First-principles data

According to PBE+D3, zinc-blende gallium antimonide [F-43m] (+1.6% uniaxial strain along [001]) has a strain energy E_s of 1.238 meV/atom and a longitudinal stress in uniaxial tension (+) or compression (−) of 0.886 GPa.